{"formula": "LuTiSbO6", "sg": "P312", "xc": "vdW-DF2", "ΔH_f [eV atom⁻¹]": -2.8}